First-principles data

Task: estimate the DFT-r2SCAN result for Li₁₂Zn₃Al₃Sn₂ (R3m, rhombohedral).
Answer: energy of formation -0.28 eV per atom

Task: estimate the DFT-r2SCAN result for CsMoN₂ (Fd3̄m, cubic).
Answer: energy of formation -0.59 eV per atom